First-principles data

[r2SCAN+rVV10 with HSE06 band edges] BeTe(111)B grown on RbYS2(0001): valence band discontinuity ΔEv (positive if higher in BeTe) = 1.90 eV, conduction band discontinuity ΔEc (positive if higher in BeTe) = 1.06 eV